Cu₃La₄O₆P₃Y₂ (Cmcm)
functional: HSE06
computed least direct gap: 1.16 eV
computed band gap with spin-orbit coupling: 1.14 eV

GeHfNa₂O₅ (P2₁2₁2₁)
functional: r2SCAN+rVV10
shear modulus: 58 GPa
Young's modulus: 147 GPa